First-principles data

Ta substituted for Si at the (131) twin boundary in TiSi2 (C54 structure) (areal solute density 1.37 atoms/nm², lattice parameters ordered a < b < c) was studied in PBEsol (remark: not checked against measurements), where its segregation energy from the same sort of site in bulk TiSi2 (negative if bound) at the most stable site equals -0.99 eV.